First-principles data

crystal  symmetry  system  theory  remark  result
rhombohedral CaCd<sub>2</sub>ZnTe<sub>4</sub>  R3m  -  SG4  -  hole mass (harmonic mean over directions) 0.395 m_e
Li2LuO6I  R-3  at 8 GPa  r²SCAN  -  lowest optical phonon at the zone centre (negative if imaginary) 139.4 cm⁻¹; mean electronic relative permittivity 3.511; long-wavelength refractive index (mean over directions) 1.874; birefringence (extraordinary less ordinary index) 0.027
tetragonal CsRbK<sub>2</sub>Se<sub>2</sub>  P4mm  -  LDA  -  bulk modulus 22 GPa
orthorhombic SrCaZnAs<sub>2</sub>  Cmc2<sub>1</sub>  -0.8% biaxial strain in the (100) plane  DD-r2SCANH  -  computed band gap 1.52 eV
L12 Ni<sub>3</sub>Ge  -  -1.5% biaxial strain in the (111) plane  HSE06  without LO-TO splitting  top optical phonon 320 cm⁻¹
ZrRhAs  F-43m  -  PET-OMAD-S+D3(BJ) (machine-learned potential)  -  lowest optical phonon at the zone centre (negative if imaginary) 198.1 cm⁻¹
Au2 Mg1 Mn1 N2 Ni4  I4/mmm, No. 139  -1% (100) biaxial strain  PBEsol  not the ground state  density of states within about 0.2 eV of the Fermi level 0.534 states/eV per atom; spin polarisation near the Fermi level -4.86 %; largest spin moment on one atom 2.743 μB; energy relative to the unstrained cell 2.073 meV/atom; mean in-plane stress, positive in tension -3.057 GPa
orthorhombic Nb<sub>2</sub>Rh<sub>4</sub>ZnHg  Cmmm  -  PBEsol  -  volume 15.0 Å³ per atom
trigonal ScLaPt<sub>2</sub>Al<sub>2</sub>  P-3m1  -  HISS  without LO-TO splitting  top optical phonon 330 cm⁻¹
tetragonal MgAu<sub>2</sub>Al  P4/mmm  -  SCAN+rVV10  -  volume 16.1 Å³ per atom
tetragonal W<sub>2</sub>Ta<sub>2</sub>Si<sub>7</sub>Ge  I4mm  -  PBEsol  -  energy of formation -0.44 eV per atom
Mn2CoZn  P4mm  -1.5% biaxial strain in the (100) plane  PBEsol  doubtful  volume 11.3 Å³ per atom
triclinic YBr<sub>2</sub>Cl  P1  -  PET-OMat-S+D3(BJ) (machine-learned potential)  -  bulk modulus 12 GPa
Ge4SSe3  R-3m  -  PBEsol  -  energy of formation -0.25 eV per atom
chalcopyrite zinc silicon diphosphide  I-42d  -  PBEsol  -  lowest optical phonon at the zone centre (negative if imaginary) 100.2 cm⁻¹
rhombohedral KRhF<sub>6</sub>  R-3  at 20 GPa  HSE06  without LO-TO splitting  top optical phonon 716 cm⁻¹
monoclinic KRbNa<sub>2</sub>ZrS<sub>3</sub>Se  Cm  -  HSE12  doubtful: the cells may differ in a second way, such as a distortion that only some of them made, so their differences needn't come from the stated change  computed band gap 4.18 eV
LaCo2Ga  R-3m  -  AM05  -  net moment 0.16 μB per atom
orthorhombic LiFeF<sub>4</sub>  Cmmm  +0.8% uniaxial strain along [100]  r2SCANh  -  net moment 0.00 μB per atom
rhombohedral CaScTeSe  R3m  -  PBEsol  -  density of states within about 0.2 eV of the Fermi level 0.502 states/eV per atom; mean Fermi velocity 4.381 10⁵ m/s; shear modulus (Hill average) 37.70 GPa; Young's modulus (Hill average) 93.71 GPa; elastic constant C11 107.6 GPa; elastic constant C12 29.28 GPa
tetragonal Ti<sub>2</sub>ZnAl  I4/mmm  -  PBEsol  -  volume 15.2 Å³ per atom
orthorhombic aluminium niobate  Cmmm  -  HSE06  doubtful: it includes the strain energy of another functional's geometry  energy relative to the I-4m2 structure -3.76 meV/atom
tetragonal Cs<sub>2</sub>MoCl<sub>4</sub>Br<sub>2</sub>  I4/mmm  -  PET-OMat-S (machine-learned potential)  -  volume 34.8 Å³ per atom
tetragonal TaNbCo<sub>6</sub>Al<sub>4</sub>  I4/mmm  -  r²SCAN  without LO-TO splitting  top optical phonon 411 cm⁻¹
tetragonal Mg<sub>2</sub>Zr<sub>2</sub>Ag  I4/mmm  -  HSE03  -  density of states within about 0.2 eV of the Fermi level 0.514 states/eV per atom
orthorhombic SrMg<sub>2</sub>AuAg  Fmm2  -  rVV10  -  density of states within about 0.4 eV of the Fermi level 0.507 states/eV per atom
rhombohedral BeCd<sub>4</sub>SSe<sub>4</sub>  R3m  -  r²SCAN  without LO-TO splitting  top optical phonon 528 cm⁻¹
monoclinic Ba<sub>2</sub>Pd<sub>2</sub>TeSe  C2/m  -  r²SCAN  -  highest zone-centre vibration of the computed cell 159.8 cm⁻¹; energy of mixing from BaPdTe and BaPdSe in the P63/mmc structure 9.378 meV/atom
Ag2HgSiS3Se  Cm  -  HSE06  -  energy of formation -0.42 eV per atom
GaAl2P3  I-4m2  -2% biaxial strain in the (001) plane  r²SCAN  -  strain normal to the (001) plane 1.860 %
monoclinic Cd<sub>2</sub>HgZnS<sub>4</sub>  Cm  -  PET-OMat-S (machine-learned potential)  -  energy of formation -0.54 eV per atom
hexagonal Hf<sub>4</sub>AlB<sub>2</sub>Te  P-6m2  -  AM05  -  density of states within about 0.2 eV of the Fermi level 0.535 states/eV per atom